DFT results

Within r²SCAN, a freestanding 1.58 nm thick membrane with (010) surface orientation, made of titanium disilicide (TiSi2) (space group Cmcm) (11 atomic layers, Si termination top and bottom, bulk-truncated d12(Si–Ti) = 1.99 Å) is found to have a relaxed interlayer distance between layers 1 and 2 from the top of 2.109 Å, a relaxed interlayer distance between layers 2 and 3 from the top of 0.460 Å and a relaxed interlayer distance between layers 3 and 4 from the top of 1.637 Å.